DFT results

At the HSE06 hybrid DFT level, tetragonal O45SnSr14Ti15 in P4 (non-spin-polarized) shows a calculated band gap of 2.72 eV.
At the r2SCAN meta-GGA level, orthorhombic AsInSeZn in Pmn21 shows a calculated band gap of 0.64 eV.